First-principles data

Calculations on magnesium-doped GaN with a dopant concentration of 10^15.3 cm⁻³, annealed at 950 °C after growth at 1090 °C, an anion share of 1 and a hydrogen partial pressure of 10^0 bar with r2SCAN (remark: hydrogen from H2 or its compound with the anion, whichever gives it the lower chemical potential) yield an E_F (T = 300 K) of 0.282 eV and an acceptor energy level of 0.218 eV.